Computed values

We ran r2SCAN+rVV10 on the reaction H2S → SH* + H* (dissociative adsorption) on bare GaN film surface, (10$\bar{1}$0) orientation (0.99 nm² cell) and found that its interatomic distance of the newly created H-N bond in the reaction product is 1.02 Å and its interatomic distance of the newly created S-Ga bond in the reaction product is 2.22 Å.
We ran r2SCAN+rVV10 on the reaction NH2* → NH* + H* (decomposition of an adsorbed fragment; the group's H moves to a surface N atom that is three or more bonds from its site, and its N atom bonds to a surface In atom that is two bonds from its site) at two bonded surface atoms (In-NH2 and N-H) on otherwise bare InN(11$\bar{2}$0) (1.40 nm² cell) and found that its interatomic distance of the newly created H-N bond in the reaction product is 1.03 Å and its interatomic distance of the newly created N-In bond in the reaction product is 2.22 Å.